Computed values

Crystal  Symmetry  Method  Energy of formation [eV per atom]
Ca2MgO3  P-3m1  PBEsol  -2.89